Crystal  Symmetry  Case  Functional  Remark  Result
CdSc2O4  #227  neutral point defect Sc_Cd, 28-site supercell  DFT (PBEsol)  doubtful  total magnetic moment per cell 0.174 μB; largest atomic spin magnetic moment 0.008 μB
Au2O3  #43  point defect N_O (2-fold site), 16.7% N-doped  DFT (r2SCAN)  -  total magnetic moment per cell 1 μB; largest atomic spin magnetic moment 0.654 μB
SrB4S7  #31  point defect As_S (site 4 of 4), 7.14% As-doped  PBEsol+D3(BJ)  -  total magnetic moment per cell 1 μB; largest atomic spin magnetic moment 0.279 μB
CrO3  #40  point defect Cl_O (site 2 of 3), on 1 of 24 sublattice sites  DFT-LDA  -  total magnetic moment per cell 1 μB; largest atomic spin magnetic moment 0.959 μB
Ni3TeO6  R3  Nb substituting for Te, 1 in 4  DFT (PBEsol)  -  total magnetic moment per cell 6.999 μB; largest atomic spin magnetic moment 1.445 μB
Mg2Zn4S5Se  P3m1  As substituting for S (site 5 of 5), 1 in 15  rSCAN  -  total magnetic moment per cell 1 μB; largest atomic spin magnetic moment 0.320 μB
Cd2ZnS2Se  #156  neutral point defect V_Cd (site 1 of 4), 36-site supercell  DFT (PBEsol)  doubtful: the moment doesn't fit the electron count, so bands are partly filled on this k-mesh  total magnetic moment per cell 1.046 μB; largest atomic spin magnetic moment 0.111 μB
MoSeTe  P-6m2  neutral Mo vacancy (next to 6 Se), 24-atom cell  RPBE  doubtful: the moment doesn't fit the electron count, so bands are partly filled on this k-mesh  total magnetic moment per cell 1.864 μB; largest atomic spin magnetic moment 0.297 μB
CuHgSBr  Pmma  Se substituting for Br (site 1 of 2), 12.5% Se  DFT (PBE)  doubtful: the moment doesn't fit the electron count, so bands are partly filled on this k-mesh  total magnetic moment per cell 0.690 μB; largest atomic spin magnetic moment 0.087 μB
In3GaSe3S  P3m1  neutral Ga-on-S antisite, 32-atom cell  r2SCAN+D4  doubtful: the moment doesn't fit the electron count, so bands are partly filled on this k-mesh  total magnetic moment per cell 0.564 μB; largest atomic spin magnetic moment 0.086 μB
Cs3Rb3Cl3IBr2  #35  neutral point defect V_Cl (next to 2 Br, 4 Cl, 4 Cs and 4 Rb), 36-site supercell  DFT (PBEsol)  -  total magnetic moment per cell 1 μB; largest atomic spin magnetic moment 0.019 μB
cubic SrTiO3  Pm-3m  La substituting for Sr, 25% La  DFT-LDA  doubtful  total magnetic moment per cell 0.000 μB; largest atomic spin magnetic moment 0.000 μB
ordered GaSe0.75S0.25  -  neutral point defect Se_Ga (site 4 of 4) in a sheet, 32-site supercell  PBE+D3  -  total magnetic moment per cell 1 μB; largest atomic spin magnetic moment 0.197 μB
In5AlSb6  Pmm2  neutral Sb vacancy (site 2 of 4), 24-atom cell  revPBE  doubtful  total magnetic moment per cell 0.335 μB; largest atomic spin magnetic moment 0.023 μB
Al3NPAs  #156  point defect Te_P, on 1 of 4 sublattice sites  DFT (PBE)  doubtful  total magnetic moment per cell 0.083 μB; largest atomic spin magnetic moment 0.008 μB
TlAlPAs  #156  neutral point defect V_Tl, 36-site supercell  DFT (PBEsol)  doubtful  total magnetic moment per cell 0.071 μB; largest atomic spin magnetic moment 0.006 μB
AlBNP  P3m1  neutral B vacancy, 36-atom cell  DFT (r2SCAN)  -  total magnetic moment per cell 1.023 μB; largest atomic spin magnetic moment 0.081 μB
WMoSSe3  #156  neutral point defect V_W, 24-site supercell  rev-vdW-DF2  doubtful: the moment doesn't fit the electron count, so bands are partly filled on this k-mesh  total magnetic moment per cell 0.746 μB; largest atomic spin magnetic moment 0.070 μB
Ga3BAs4  #215  neutral point defect H_i, 32-site supercell  PW91  -  total magnetic moment per cell 0.985 μB; largest atomic spin magnetic moment 0.260 μB
ordered Li3Sb0.5As0.5  #166  neutral point defect V_Li (next to 1 As, 4 Li and 3 Sb), 32-site supercell  AM05  doubtful  total magnetic moment per cell 0.000 μB; largest atomic spin magnetic moment 0.000 μB
CuCrS2  R3m  Cl substituting for S (4-fold site), 1 in 14  DFT (PBEsol)  doubtful: the moment doesn't fit the electron count, so bands are partly filled on this k-mesh  total magnetic moment per cell 20.38 μB; largest atomic spin magnetic moment 2.760 μB
2H-ZnSe  -  neutral point defect V_Zn, 36-site supercell  rSCAN  doubtful: the moment doesn't fit the electron count, so bands are partly filled on this k-mesh  total magnetic moment per cell 0.976 μB; largest atomic spin magnetic moment 0.134 μB
wurtzite MgO  #186  neutral point defect V_Mg, 36-site supercell  DFT (PBE)  -  total magnetic moment per cell 2 μB; largest atomic spin magnetic moment 0.414 μB
GeBi4Te7  #164  neutral point defect Ge_i, 36-site supercell  DFT (r2SCAN)  doubtful: the moment doesn't fit the electron count, so bands are partly filled on this k-mesh  total magnetic moment per cell 0.862 μB; largest atomic spin magnetic moment 0.079 μB
wurtzite ZnS  P63mc  Br substituting for S, under -0.5% of biaxial strain in the (0001) plane, 5.56% Br  DFT (PBE)  doubtful  total magnetic moment per cell 0.260 μB; largest atomic spin magnetic moment 0.014 μB
wurtzite GaAs  P63mc  Pb substituting for Ga, 1 in 24  r2SCANh  -  total magnetic moment per cell 1 μB; largest atomic spin magnetic moment 0.077 μB
AgI  F-43m  Mn substituting for Ag, 1 in 16  DFT (r2SCAN)  doubtful: the moment doesn't fit the electron count, so bands are partly filled on this k-mesh  total magnetic moment per cell 4.25 μB; largest atomic spin magnetic moment 3.998 μB
ordered Ga0.625Al0.375As  #156  neutral point defect V_Ga (site 3 of 5), 48-site supercell  DFT (PBEsol)  doubtful: the moment doesn't fit the electron count, so bands are partly filled on this k-mesh  total magnetic moment per cell 0.556 μB; largest atomic spin magnetic moment 0.066 μB
K2TaNbO6  P4mm  neutral O vacancy (next to 1 Ta), 30-atom cell  DFT (PBE)  doubtful: the moment doesn't fit the electron count, so bands are partly filled on this k-mesh  total magnetic moment per cell 0.930 μB; largest atomic spin magnetic moment 0.159 μB
zinc-blende InAs  -  neutral point defect F_i, 32-site supercell  WC  doubtful  total magnetic moment per cell 0.001 μB; largest atomic spin magnetic moment 0.000 μB
ordered Hf0.5Zr0.5O2  #115  neutral point defect V_Zr, 24-site supercell  DFT (PBEsol)  -  total magnetic moment per cell 4 μB
Ga2AlInO6  #146  neutral point defect V_In, 40-site supercell  DFT (PBE)  -  total magnetic moment per cell 2.999 μB; largest atomic spin magnetic moment 0.424 μB